DFT results

B2Ga2InP5 (R3m) by SCAN+rVV10 -> hole effective mass (harmonic mean over directions) 0.337 m_e